Computed values

bare, unpassivated (0001) surface of the α polymorph of Al2O3, C atom (bonded to 3 H and C; one of 4 alike) of intact adsorbed Zr(NEtMe)4, coverage 0.73 per nm² by HSE06 ΔSCF on r²SCAN+rVV10 geometries (remark: not checked against measurements) -> C 1s CLS referenced to C bonded to 3 H and C in the free Zr(NEtMe)4 molecule -0.19 eV
reaction of adsorbed Ti(CH3)Cl3 with adsorbed hydrogen to form adsorbed TiCl3 and adsorbed CH4 on Si/Ti-terminated C54-TiSi2(131), with cell axes ordered a < b < c by RPBE//rev-vdW-DF2 (remark: this method puts whole depositions too far uphill) -> energy of reaction with all species adsorbed separately -1.62 eV
zinc blende ZnS [#216], substitutional H impurity at the S site, with the pure elements as reservoirs by HSE06 (remark: not checked against measurements) -> defect formation enthalpy with the Fermi energy at midgap 3.16 eV, stable charge state q at midgap E_F 1 e, formation energy in the +1 charge state with the Fermi level at the valence band maximum 1.47 eV, formation energy in the -1 charge state with the Fermi level at the valence band maximum 6.58 eV
IrSi [#62], substitutional Cd impurity at the Si site by optB86b-vdW on r²SCAN geometries (remark: not checked against measurements) -> dissolution energy of Cd with elemental bulk Cd and Si as reference states 2.66 eV
Ru(0001)-(2×2) with 0.25 ML of O in hcp sites, intact adsorbed ZnEt2, coverage 0.57 per nm² by r²SCAN on r²SCAN+rVV10 geometries (remark: at best metastable, as a reacted form is lower) -> surface work function in the presence of the adsorbate 4.82 eV
aqueous-phase scission of the silicon–germanium bond in Si(GeH3)(OH)2-GeH3 (a molecular model for SiGe) by the HF2⁻ ion, 2 further explicit waters, etchant at 1 mol/L, associative path by r²SCAN-D4/SMD//B3LYP-D4 (remark: this method missed its lab check) -> relative Gibbs energy of the pre-reactive complex (25 °C, separated reactants as zero) 7.8 kJ mol⁻¹, relative Gibbs energy of TS1 (Si-F formation, 25 °C, separated reactants taken as zero) 45.0 kJ mol⁻¹, Gibbs free energy of the first intermediate (adduct) relative to the separated reactants at 25 °C 27.2 kJ mol⁻¹, relative free energy of TS2 at 25 °C (Si-Ge cleavage, separated reactants taken as zero) 35.0 kJ mol⁻¹, relative Gibbs energy ΔG of INT2 (bond cleaved, incoming group bound to the central atom, 25 °C, separated reactants as zero) 3.9 kJ mol⁻¹, G(TS3, 3 H transfers) − ΣG(isolated reactants) at 25 °C 5.0 kJ mol⁻¹
single Mn adatom on the uncovered wurtzite ZnO(10-10) surface by transition-state theory on HSE06//r²SCAN+rVV10 with r²SCAN+rVV10's prefactor (remark: the same calculation in r2SCAN+rVV10 missed its lab check on barriers; the adatom is metastable, as it's lower once it enters or rearranges the surface) -> rate constant k_hop(25 °C) per path, second easiest direction 2.8e-10 s⁻¹, rate constant k_hop(100 °C) per path, second easiest direction 1.1e-05 s⁻¹, rate constant k_hop(250 °C) per path, second easiest direction 1.8 s⁻¹, rate constant k_hop(400 °C) per path, second easiest direction 1400 s⁻¹
otherwise adsorbate-free AlAs(110) surface, reaction PHC(CH3)3* → PH* + H* + CH2C(CH3)2(g) (β-hydride elimination; the group's β H atom goes to a surface As atom that is bonded to its site) at two bonded surface atoms (Al-PHC(CH3)3 and As-H), 1.36 nm² cell by HSE06-D3(BJ)//r²SCAN+rVV10 (remark: not checked against measurements; its electronic state is in doubt) -> ΔE_r to the adsorbed product state, prior to desorption 2.36 eV, energy required to desorb the gaseous product 0.65 eV
bare (110) surface of RuAl, ordered monolayer of the phosphonic acid C12H11O3P (R-PO(OH)2 → RPO3H* + ½ H2, R = biphenyl-4-yl) by optB88-vdW on rev-vdW-DF2 geometries (remark: this kind of calculation missed its lab check; r2SCAN+rVV10's magnetism here may be an artefact) -> packing density with the lower energy per molecule (3.19 vs. 3.99) 3.19 molecules/nm²
tetragonal GeO2, substitutional Cu impurity at the Ge site, charge -2, spin 1/2, about C2h symmetry, nucleus: Cu with 6 O at 1.95 to 2.05 Å, part of the defect and with the most spin by r²SCAN on HSE06 geometries (remark: not checked against measurements; the sign means little, as η is near 1) -> ⁶³Cu quadrupole coupling constant C_Q -128 MHz
scission of the Si-N bond of Si(NH2)F2-N(SiH3)2 (a Si3N4 model cluster) by H2PO4⁻ in aqueous solution, 3 further explicit waters, etchant at 1 mol/L, associative path by LC-ωPBE-D3(BJ)/SMD//B3LYP-D4 (remark: this method missed its lab check) -> relative Gibbs energy of the pre-reactive complex (25 °C, separated reactants as zero) 18.1 kJ mol⁻¹, Gibbs free energy of the first intermediate (adduct) relative to the separated reactants at 25 °C -2.6 kJ mol⁻¹, relative Gibbs energy of TS2 (2 H transfers, 25 °C, separated reactants = 0) 3.2 kJ mol⁻¹, G(INT2, adduct) − G(separated reactants) at 25 °C -32.7 kJ mol⁻¹, free-energy change at 25 °C on going from the isolated reactants to the third transition state (formation of the Si-O bond) -13.4 kJ mol⁻¹, G(INT3, adduct) − G(separated reactants) at 25 °C -37.0 kJ mol⁻¹
cubic diamond (C), defect pair of B at a substitutional site and Al at a substitutional site, charge +1, nearly C3v symmetry, local vibrational mode: the 2nd highest of 2 by RPBE at r²SCAN's lattice -> ω_harm 1354 1/cm
zinc-blende InP [F-43m], C on P's site next to Sn on In's site, charge 0, C3v symmetry, local vibrational mode: the highest of 2, mainly a stretch of Sn-C by r²SCAN -> ω_harm 534 1/cm, harmonic frequency calculated in the 64-atom host supercell with one k-point 530 1/cm, vibrational frequency in the harmonic approximation with the defect's C labelled as ¹³C rather than ¹²C 514 1/cm
In-Ga-Zn oxide (amorphous, 2:1:3 metal atomic ratio), Ga atom (bonded to 4 O at 1.83 to 1.87 Å) (the lower in coupling of 2 such), defect-free, quenched sample 4 by LAK on r²SCAN geometries (remark: such values missed their lab check; a learned potential made the glass) -> ⁷¹Ga quadrupolar coupling constant C_Q 5.2 MHz
clean Ni(111) single-crystal surface, ordered monolayer of the carboxylic acid C12H24O3 (R-COOH → RCOO* + ½ H2, R = 11-hydroxyundecyl), 5.5 molecules per nm², 2 per cell by rev-vdW-DF2 (remark: not checked against measurements) -> ΔE_rxn per molecule (vs uncoated surface + gas, negative if favourable) -1.76 eV, areal reaction energy ΔE/A (uncoated surface and gas as reference, ΔE < 0 favorable) -9.7 eV/nm², work function of the unfunctionalized surface 5.37 eV
Ga-Zn-O in the amorphous phase (Ga:Zn at. ratio 1:5), O atom (bonded to 4 Zn; 3.12 Å from the defect) at an O vacancy holding one H (charge +1; as H on metal; the missing O was bonded to 5 Zn; nearest metals Zn at 1.9 Å, Zn at 2.3 Å, Zn at 2.3 Å, Zn at 2.4 Å and Zn at 2.7 Å) by r²SCAN (remark: not checked against measurements; a learned potential made the glass; without the cell's charged background, about 0.2 eV higher per unit of positive charge; with the core hole its sign may differ) -> initial-state contribution to the O 1s binding energy shift from the average over O atoms in the defect-free film -0.18 eV, initial-state chemical shift of the O 1s XPS binding energy from the same atom's defect-free value -0.15 eV